Calculated properties

According to rev-vdW-DF2, the band of the bend of OH bonded to three Al (the highest in wavenumber of 4 such; 3 modes per cell) at the reacting site after the step O-H* + HfCl4 → O-HfCl3* + HCl on hydroxylated α-Al2O3(1-102) (4.1 terminal OH/nm², 4.1 bridging OH/nm²) (1.2 nm² cell) (remark: such values missed their lab check in r2SCAN+rVV10; the product may have lower forms) has a harmonic vibrational frequency (intensity-weighted average) of 1218 1/cm.
At the binary-encounter-Bethe (BEB) theory on G0W0 levels//ωB97X-D3(BJ) level, gaseous BrF3 (name: bromine trifluoride) (remark: this method missed its lab check) shows a σ_max (total electron-impact ionization) of 7.13 Å².
At the LAK on r²SCAN geometries level, an O atom (bonded to 2 In and 1 Ga; 1.76 Å from the defect) at interstitial H (charge +1; as a hydroxyl; nearest metals Zn at 2.4 Å, Zn at 2.4 Å, Zn at 2.7 Å, In at 2.8 Å and Ga at 2.9 Å) in amorphous InGaZnO4 of low density (5.24 g/cm³) (remark: such values missed their lab check; a learned potential made the glass; includes a lasting rearrangement of the glass) shows a ¹⁷O NMR quadrupolar coupling parameter C_Q of -3.02 MHz.
At the HSE06 on r²SCAN geometries level, a Ga atom (bonded to 4 O; 3.79 Å from the defect) at an O vacancy (charge +2; the missing O was bonded to 2 Ga and 1 Zn; nearest metals Zn at 2.2 Å, Ga at 2.7 Å, Ga at 3.3 Å, Ga at 3.5 Å and Zn at 3.5 Å) in amorphous Ga-Zn oxide (Ga:Zn = 2:1) (remark: such values missed their lab check; a learned potential made the glass) shows a ⁷¹Ga C_Q of 23.1 MHz.